Computed values

| Compound | Symmetry | Method | E_surf [J/m²] |
|---|---|---|---|
| Cs2SnP2(130) surface | Ibam | r2SCAN+rVV10 | 0.27 |
| Ti5Bi(010) surface | Cmmm | r2SCAN+rVV10 | 1.38 |